Computed values

Measurements on KLaGeS4 (P21) find a band gap of 3.4 eV (monoclinic). When monoclinic KLaGeS4 in P21, no. 4 is calculated with HSE06 hybrid DFT, the theoretical energy gap is 3.5 eV.

Measurements on Cs2Sn2O3 (orthorhombic, Pnma) find a density of 4.84 g/cm³. When Cs2Sn2O3 in R-3m is calculated with r2SCAN+rVV10, the calculated density is 5.16 g/cc, the E_hull (compound itself excluded from the hull) is 16 meV per atom and the E_coh is 4.05 eV/atom.

When hexagonal TiW2MoC4 in P63/mmc, no. 194 is calculated with r2SCAN meta-GGA, the total magnetic moment per atom is 0.0 Bohr magnetons per atom.

When rhombohedral ThTiI6 in R3, no. 146 is calculated with r2SCAN+rVV10 (remark: the magnetic order is undecided), the total magnetic moment per atom is 0.0 Bohr magnetons per atom.